triclinic C14H18Br2At2N2 (space group P-1), under uniaxial strain of -1.5% in the [100] direction by B1WC → computed smallest direct gap 3.458 eV
CaGa (space group Pnma) by MACE-MPA-0 (machine-learned potential) → shear modulus (Hill average) 20.57 GPa, Young's modulus (Hill average) 51.77 GPa, Poisson's ratio (Hill average) 0.259, longitudinal speed of sound in a polycrystal 4.312 km/s, transverse speed of sound in a polycrystal 2.460 km/s, elastic Debye temperature 271.9 K
hexagonal NaNbTe2 (space group P-6m2) by vdW-DF-cx → lowest optical phonon at the zone centre (negative if imaginary) 114.1 cm⁻¹
monoclinic Cs4NiO4 (space group C2/m) by SCAN+rVV10 → computed band gap 0.27 eV
cubic cobalt chloride (space group Fm-3m) by optB88-vdW (remark: not the ground state) → magnetic moment 1.00 μB/atom
monoclinic MgCd2Zn3Te6 (space group Cm) by PET-OMat-S (machine-learned potential) → bulk modulus 37 GPa
triclinic C18H10F6 (space group P-1), at 4 GPa by HSE06+D3 → longest distance from F to its first shell of neighbours 1.345 Å, change in volume -16.83 %
rhombohedral TaNbRuCo3 (space group R3m), +2.4% biaxial strain parallel to (11-20) by GGA-PBEsol → strain normal to the (11-20) plane -1.921 %
tetragonal GeSc2Te4 (space group I-4) by M06-2X → computed smallest direct gap 3.268 eV
CrPt2In (space group P4/mmm) by GGA-PBEsol → magnetic moment 0.00 μB/atom
CoCuAl12 (space group R-3) by MACE-MPA-0 (machine-learned potential) (remark: without LO-TO splitting) → highest zone-center phonon 321 cm-1
FeCo5Al2 (space group I4/mmm) by MS-PBEl → density of states within about 0.2 eV of the Fermi level 0.408 states/eV per atom, spin polarisation near the Fermi level -17.09 %, largest spin moment on one atom 2.890 μB
tetragonal RbBaCl3 (space group P4/mbm) by GGA-PBEsol → volume 37.7 Å³/atom
hexagonal Zr3Pd2NiAl3 (space group P-62m), under uniaxial strain of -0.5% in the [11-20] direction by TPSS → density of states within about 0.2 eV of the Fermi level 0.503 states/eV per atom
hexagonal Zr3Co2In3 (space group P-62m) by PET-OMat-S (machine-learned potential) → elastic constant C44 63.73 GPa, Poisson's ratio (Hill average) 0.285, longitudinal speed of sound in a polycrystal 4.814 km/s, transverse speed of sound in a polycrystal 2.639 km/s, elastic Debye temperature 327.7 K
hexagonal Sc3CoIn (space group P63/mmc) by r2SCAN-L → density of states within about 0.2 eV of the Fermi level 0.948 states/eV per atom